According to DFT-r2SCAN, ordered PbSe0.5S1.5 in Pm, monoclinic (remark: doubtful: the cell and its end members may not have kept one structure) has a mixing enthalpy with respect to Pnnm PbSe2 and Pnnm PbS2 of -4.679 meV per atom.